Computed values

1. orthorhombic Ir1 S1 Sb1(0 1 0) slab (space group Pca2₁), 6.0-Å-thick slab: hybrid DFT (HSE06) electron affinity χ 4.35 eV
2. orthorhombic Li2 Lu3 Na1 Rh3 Sb3 (space group Imm2): PBE0+SOC atomic volume 17.9 A^3/atom
3. tetragonal Nb2 Pd1 Zr2(1 0 1) slab (space group I4/mmm), 9.8-Å-thick slab: DFT (PBEsol) surface energy γ 2.34 J/m²
4. triclinic Ag2 Ge1 Hg1 Se2 Te2 (space group P1): CAM-B3LYP theoretical band-gap energy 2.73 eV
5. LaTlSSe (space group R3m), (11-20) surface, 10.7 Å film: hybrid DFT (HSE06) theoretical minimum direct band gap 2.352 eV
6. orthorhombic Ag1 Bi2 Cu1 In2 (space group F222), neutral vacancy on the Ag sublattice (VAg), calculated in a cell of 36 atoms: DFT (r2SCAN) average nearest-neighbor outward relaxation at the defect site -0.118 angstrom, maximum host-atom displacement 0.248 angstrom
7. TaNb4Mo5 (space group P4/mmm), (110) surface, 9.0 Å film: HISS (remark: doubtful) DOS within ~0.2 eV of EF 0.649 states/eV per atom
8. monoclinic Cr2 Fe1 Se4 (space group C2/m): PBEsol+DMFT max. long-lived d moment (PM state) 3.237 μ_B, largest instantaneous d-shell magnetic moment 3.464 μ_B